Computed values

Q: What does r2SCAN+rVV10 give for an isolated slab with 6 metal-atom layers built from bulk P21/c ZrO$_{2}$ in the ($\bar{1}$11) orientation (bare, doped with 1 Y for Zr and 1 interstitial H per 44 Å² cell, dopants in the outermost cation layer) (remark: this method missed its lab check)?
A: The segregation energy ΔE$_{seg}$ (zero for Y at the film centre, negative = more stable) is -1.591 eV per Y.

Task: estimate the r2SCAN on r2SCAN+rVV10 geometries result for a substrate-free Hf$_{0.5}$Zr$_{0.5}$O$_{2}$ film with a thickness of 6 cation layers, cut parallel to the (010) plane of the polar Pca21 crystal (polar axis c, Hf and Zr in alternate planes, 2×1 cell, bare, doped with 2 Y for Hf and 1 O vacancy per 53 Å² cell, dopants in the second cation layer) (remark: the same calculation in r2SCAN+rVV10 missed its lab check; includes a move of the O vacancy to the surface; includes a rearrangement of a face with the dopants in the middle).
Answer: segregation energy ΔE$_{seg}$ (zero for Y at the film centre, negative = more stable) 0.111 eV per Y

Task: estimate the r2SCAN on r2SCAN+rVV10 geometries result for a substrate-free HfO$_{2}$ film with a thickness of 6 cation layers, cut parallel to the (100) plane of the polar Pca21 crystal (polar axis c, 1×2 cell, bare, doped with 1 Y for Hf and 1 interstitial H per 51 Å² cell, dopants in the second cation layer) (remark: the same calculation in r2SCAN+rVV10 missed its lab check; includes a move of the H to the surface; the doped film is only metastable with the dopants in the middle).
Answer: segregation energy ΔE$_{seg}$ (zero for Y at the film centre, negative = more stable) -1.023 eV per Y

Task: estimate the LDA on r2SCAN+rVV10 geometries result for a freestanding anatase-phase (I41/amd) TiO$_{2}$ nanosheet with (101) faces and 6 cation layers (2×1 cell, bare, doped with 2 Y for Ti and 1 O vacancy per 39 Å² cell, dopants in the outermost cation layer) (remark: the same calculation in r2SCAN+rVV10 missed its lab check).
Answer: segregation energy ΔE$_{seg}$ (zero for Y at the film centre, negative = more stable) -0.405 eV per Y